According to r2SCAN, the Cr_i defect in zinc-blende GeSi (ordered model, charge +1, 5 unpaired electrons) has a Cr self-force constant (same in all directions) of 5.1 eV/Å².
According to HSE06-D3(BJ)//r²SCAN+rVV10 with a ωB97M-V cluster correction, the etch step (*N)2(*NH)SiH + H2O(g) → (*N)2SiH(OH)···*NH2 (H2O adding across the Si-N back bond (to *NH)) on β-Si3N4(0001) with surface group densities of 6.0 nm⁻² for NH2 and 6.0 nm⁻² for NH (1.50 nm² cell) (remark: r2SCAN+rVV10 missed its lab check on barriers) has an activation energy from the adsorbed state of 1.85 eV.
According to RPBE at r²SCAN's lattice, a W_In-N_O pair in c-In2O3 (charge +2, C1 symmetry) has a nitrogen–tungsten bond distance in the defect center of 1.808 Å.
According to r2SCAN, an O atom (bonded to 1 In and 2 Ga at 1.98 to 2.05 Å) in a-InGaO (In:Ga = 2:1) (defect-free, quenched sample 8) (remark: such values missed their lab check; a learned potential made the glass) has a C_Q(¹⁷O) of 5.24 MHz and a η (EFG) of 0.51.
At the PBEsol level, layered hexagonal (held flat) AlN with O on 6.25% of the anion sites and compensating vacancies on 2.08% of the cation sites (clamped to the wurtzite phase's (0001) plane at +1% biaxial strain, Al47N45O3 cell) (remark: not checked against measurements) shows an a-axis lattice parameter of 3.145 Å and a lattice parameter c of 4.334 Å.
According to r²SCAN+rVV10 on rev-vdW-DF2 geometries, an ordered monolayer of the alkyne C10H18 (R-C≡CH → RCC* + ½ H2, R = octyl) on bare (110)-oriented RuAl surface (remark: not checked against measurements; r2SCAN+rVV10's magnetism here may be an artefact; a small difference, which magnifies errors) has an energy change per molecule added on taking the packing density from 3.19 to 3.99 per nm² (negative if energy is released) of -4.0 eV and an energy change per molecule added on taking the packing density from 3.99 to 5.32 per nm² (negative if energy is released) of -2.3 eV.
At the HSE06 level, substitutional Fe on an In site with added H near the amorphous HfO2/amorphous In2O3 interface (3.0 Å into the amorphous In2O3 from interface 1) (remark: one site in one model; this method missed its lab check) shows a one third of the trace of the 57Fe hyperfine tensor A, atom with the most spin, charge state +4 of -20.0 MHz.
At the r2SCAN level, an O_i-Ge_Y pair in C-type Y2O3 (charge +1, C1 symmetry, local vibrational mode: the only one found about its light atoms, mainly a stretch of O-O) (remark: its lab check passed, but had no case like this) shows a ν_harm of 897 1/cm, a harmonic vibrational frequency with ¹⁸O substituted for ¹⁶O at the defect O atom of 873 1/cm and a harmonic vibrational frequency with one ¹⁶O atom 1.47 Å from the defect's O replaced by ¹⁸O of 870 1/cm.
According to r²SCAN on HSE06 geometries, the Ag_Ti defect in tetragonal SrTiO3 (charge 0, spin 1/2, about C1 symmetry, nucleus: Ti with 6 O at 1.87 to 2.05 Å, 3.96 Å from the atom with the most spin, mean of 2 alike) (remark: hardly checked against measurements for such a metal; this charge is never the stable one; some of the distortion may be the host's own; in a test radical the isotropic part was over 25% off the all-electron value) has an A_iso(⁴⁷Ti) of -13.4 MHz and a ⁴⁷Ti anisotropic hyperfine coupling b (A∥ = a + 2b) of -2.55 MHz.
At the PBEsol on HSE06 geometries level, a regular Si-Si bond with added F (charge -1; 1.0 Å into the Si from the interface; nearest its centre are F at 0.4 Å, Si at 2.1 Å and O at 2.5 Å) in a stack of Si(001) with an overlayer of Si4O5N2 (remark: atoms' shifts narrowly missed their lab check; one small model of the interface; atoms move off their sites; a bond of the stack has broken) shows a defect-induced Si 2p core-level binding-energy shift without final-state effects, for an individual atom 4.2 Å from the defect centre of -0.65 eV, a defect-induced O 1s core-level binding-energy shift without final-state effects, for an individual atom 4.3 Å from the defect centre of -0.26 eV, a defect-induced initial-state Si 2p binding-energy shift for one atom 5.0 Å from the defect center (3rd highest value among 3 site types at that distance) of -0.48 eV, a defect-induced chemical shift of the silicon 2p binding energy (initial state, one atom, 2nd highest value among 3 environments at 5.0 Å from the defect centre) of -0.42 eV, a defect-induced ΔEB(Si 2p) (initial state, one atom 5.0 Å from the defect center, highest of 3 distinct values there) of 0.00 eV and a defect-induced N 1s core-level binding-energy shift without final-state effects, for an individual atom 5.3 Å from the defect centre of -0.28 eV.
According to RPBE on rescaled rev-vdW-DF2 geometries, Ir substituting for one Si atom in the top layer of the Co/Si-terminated CoSi(100) surface (remark: the same calculation in rev-vdW-DF2 missed its lab check on pure metals; the clean slab may be magnetic) has a substitution energy of Ir for Si relative to bulk Ir and bulk Si of 1.85 eV.
According to HSE06, a Ti_Al-Ge_Al pair in AlN (charge +1, spin 1/2, about Cs symmetry, nucleus: Ti with 4 N at 1.95 to 2.11 Å, part of the defect and with the most spin) (remark: transition-metal guests' couplings missed their lab check; much of the isotropic part may be the PAW potential's error; the orbital term is left out, and may be large) has a smallest-magnitude principal value of the ⁴⁷Ti hyperfine tensor of 14.6 MHz, an intermediate-magnitude principal value of the ⁴⁷Ti hyperfine tensor of 29.3 MHz, a largest-magnitude principal value of the ⁴⁷Ti hyperfine tensor of 68.6 MHz and a core spin-polarisation contribution to the ⁴⁷Ti Fermi contact term of 54.7 MHz.
According to CCSD(T) with a fixed core hole on r²SCAN+rVV10 geometries, a C atom (bonded to O) of gaseous carbon monoxide (CO) (isolated molecule) has a shift in C 1s core ionisation energy relative to carbon attached to 4 H in CH4 gas of 5.43 eV.
At the r²SCAN+rVV10 on rescaled rev-vdW-DF2 geometries level, outward diffusion of Si at the Ir(111) surface (1.7 Si atoms/nm², from its most stable site 2.15 to 4.3 Å deep to that on the surface) (remark: not checked against measurements; metastable, as a structure with a displaced host atom lies over 1 eV lower; the saddle leads to a state with a displaced host atom; not the effective barrier, as the route passes a lower minimum that would trap the atom) shows a transition-state energy relative to the initial state, excluding zero-point energy of 0.04 eV.
At the one-shot HSE06 on r²SCAN+rVV10 orbitals and geometries level, a freestanding Al2O3 thin film with (-201) surfaces and 6 cation layers derived from the bulk θ structure (C2/m) (indexed on a 11.8 × 2.9 × 5.6 Å cell, 2×1 cell, with 2 H2O taken up on each face per 41 Å² cell) (remark: the same calculation in r2SCAN+rVV10 missed its lab check) shows an E_surf (mean of both faces, relative to the crystal and free H2O at 0 K) of -0.1 J/m^2 and a ΔE per adsorbed H2O with respect to the clean film (negative when adsorption is favored) of -1.737 eV.
According to r2SCAN, RhAl (Pm-3m, No. 221) (in tension along [100], other stresses relaxed) (remark: past the first instability in r2SCAN) has a strain energy at 42.5% tensile strain of 684.5 meV/atom, a strain energy at 45% tensile strain of 753.3 meV/atom, a strain energy at 47.5% tensile strain of 823.9 meV/atom, a strain energy at 50% tensile strain of 895.8 meV/atom, a strain energy at 52.5% tensile strain of 968.5 meV/atom and a strain energy at 55% tensile strain of 1041.4 meV/atom.
According to r²SCAN+rVV10//rev-vdW-DF2, CH2CHCH* + O* → CHCHCH* + OH* on Pt(111) (remark: not checked against measurements) has a ΔrE for separately adsorbed species of 0.14 eV.
According to PBE0-D3(BJ)//ωB97X-D3(BJ), the reactant complex of the gas-phase protolysis Pt(CH3)(cod)Cl + HCl → Pt(cod)Cl2 + CH4 (singlet; cod: 1,5-cyclooctadiene) (remark: not checked against measurements) has a relative enthalpy at 298 K (vs. separated reactants) of -33.1 kJ/mol.
At the r²SCAN+rVV10//rev-vdW-DF2 level, SiFI(ads) → SiI(ads) + F(ads) on Ti5Si3(0001) with mixed Si/Ti termination (remark: not checked against measurements; run without spin, with rev-vdW-DF2's change with spin added; the program warned about an electronic state) shows a ΔrE for separately adsorbed species of -0.80 eV.
At the harmonic transition-state theory on RPBE//rev-vdW-DF2 level, RhCl(PF3)2* → RhCl(PF3)* + PF3* on NH/Rh(211) (NH precoverage = 7.9 nm⁻²) (1.78 nm² cell) (remark: the saddle has no imaginary mode on a rigid slab; may be too fast, as any rise to the separated fragments isn't counted) shows a log10 of the reactive sticking probability at 300 °C, assuming no blocking by the layer of -5.9.
According to r2SCAN, the As_O defect in monoclinic ZrO2 (P21/c, No. 14) (on the O site with 3 Zr neighbours at a mean 2.09 Å, net spin 0 μB at charge +5 and 1 μB at charge +4, in a metastable form at charge +4) (remark: it has rearranged away from the named sites; one charge is never the lowest (negative U)) has a configuration-coordinate difference ΔQ between the q = +5 and q = +4 equilibrium geometries of 5.97 amu^½ Å and a maximum displacement of any atom between the q = +5 and q = +4 geometries of 0.50 Å.
At the PBEsol ΔSCF on r²SCAN+rVV10 geometries level, a C atom (in a molecule with no bond to the surface; bonded to 3 H and C; one of 3 alike) of intact adsorbed NEt3 on dimerized Si(100) (2×1) fully covered by OH/H pairs, one per dimer, with the OH groups in line along one side of the row (coverage 0.85 per nm²) (remark: not checked against measurements; the surface is metastable, as it has a lower form) shows a core-level C 1s binding-energy shift (relative to C bonded to 3 H and C in gaseous NEt3) of -0.70 eV.
At the LC-ωPBE-D3(BJ)/SMD//B3LYP-D4 level, the aqueous Zr(OH)3-OZr(OH)3 + H2SO4 reaction (Zr–O cleavage, ZrO2 cluster model) (3 further explicit waters, etchant at 1 mol/L, its parts already together, a path on which the metal first binds the new group) (remark: this method missed its lab check; includes the metal's uptake of water; the metal may hold too few waters; forms with a further bridge, which can be much lower, were left out) shows a relative Gibbs energy of TS4 (Zr-O bond breaking, 25 °C, separated reactants set to zero) of -108.3 kJ/mol.
At the r2SCAN level, Be-substituted BAs (F-43m, 1.56% Be occupancy on the B site, 5.7×10²⁰ cm⁻³) (periodic array of neutral dopants, at the undoped r2SCAN lattice) (remark: not checked against measurements) shows a mean normal strain (εxx + εyy + εzz)/3 on freeing the cell of 0.103 %, a dopant-induced linear strain normalized to dopant density of 1.80 Å^3 and a calculated energy gap change attributable purely to doping-induced lattice strain of 0.003 eV.